optB88-vdW//PBE0-D3(BJ) predicts that the gas-phase reaction Ni(EtCp)2 → NiH(EtCp) + cyclo[C(CHCH3)CHCHCHCH] (remark: not checked against measurements) has a molar reaction enthalpy at 298 K of 243.9 kJ/mol.
ωB97M(2)//PBE0-D3(BJ) gives the gas-phase reaction Co(CO)4 → Co(CO)3 + CO (remark: the same calculation in ωB97M-V missed its lab check; far from the other functionals) a molar reaction enthalpy at 298 K of 194.0 kJ/mol.